Simulation summary

Formula  Symmetry  Case  Method  ¹³C hyperfine A-tensor eigenvalue closest to zero [MHz]  Intermediate-magnitude principal value of the ¹³C hyperfine tensor [MHz]  Largest-magnitude principal value of the ¹³C hyperfine tensor [MHz]  Core contribution to A_iso(¹³C) [MHz]
cubic carbon  Fd-3m  substitutional Cr impurity, charge -1, spin 1/2, about D2d symmetry, nucleus: C with 4 C at 1.50 to 1.56 Å, 2.56 Å from the atom with the most spin, mean of 4 alike  HSE  27.7  28.0  34.0  -1.04